{"formula": "tetragonal ordered Ga₀.₂₅Al₀.₇₅N", "sg": "P4̄m2", "case": "-3.6% biaxial strain in the (110) plane, other dimensions held", "xc": "PBEsol", "energy relative to the unstrained structure [meV per atom]": 41.39, "avg. in-plane stress (+ = tension) [GPa]": -18.35}
{"formula": "orthorhombic ordered Sn₀.₂₅Si₀.₂₅Ge₀.₅", "sg": "Fmm2", "case": "+3% biaxial strain in the (001) plane", "xc": "PET-OMAD-S (machine-learned potential)", "energy relative to the unstrained structure [meV per atom]": 14.21, "avg. in-plane stress (+ = tension) [GPa]": 2.750}
{"formula": "3R-GaSe", "case": "-3% biaxial strain in the (0001) plane", "xc": "PET-OMat-S+D3(BJ) (machine-learned potential)", "energy relative to the unstrained structure [meV per atom]": 17.07, "avg. in-plane stress (+ = tension) [GPa]": -3.970}
{"formula": "monoclinic PtPd₂NiGe₄", "sg": "Pm", "case": "-0.5% biaxial strain in the (001) plane", "xc": "PET-OMat-S (machine-learned potential)", "energy relative to the unstrained structure [meV per atom]": 0.411, "avg. in-plane stress (+ = tension) [GPa]": -0.844}